crystal & case & method & remark & result \\
\hline
pristine Cu(100) & ordered monolayer of the thiol C6HF5S (R-SH → RS* + ½ H2, R = pentafluorophenyl) & optB88-vdW on rev-vdW-DF2 geometries & not checked against measurements; without the metal adatoms that real thiolates bind; a small difference, which magnifies errors & reaction energy ΔE_r per molecule inserted into the monolayer (from 2.63 to 3.16 molecules/nm², negative if downhill) -2.4 eV; reaction energy ΔE_r per molecule inserted into the monolayer (from 3.16 to 3.94 molecules/nm², negative if downhill) -2.5 eV \\
polar orthorhombic HfO2 (space group 29) with cation-site In at 6.25% and compensating O vacancies on 1.56% of the O sublattice & polar-phase (001) in-plane lattice, ε_∥ = -2%, this phase in its lowest-energy epitaxial orientation, single quasirandom Hf30In2O63 supercell & LDA & not checked against measurements & energy relative to the polar orthorhombic Pca2_1 film -25.8 meV per formula unit \\